{"formula": "bare W(110)", "case": "surface W atom (bonded to 10 W, and to N of the adsorbate; 0.1 Å above the adsorbate-free surface's top heavy atom; one of 2 alike) beside the adsorbed product of the step SiMe3(NMe2) → SiMe3* + NMe2*, coverage 0.88 per nm²", "xc": "r2SCAN+rVV10", "remark": "the product may have lower forms", "minimum bond distance r_min(W–W) [angstrom]": 2.69, "upper end of the W–W bond-length range [angstrom]": 3.22, "W–N bond length to the adsorbate [angstrom]": 2.21}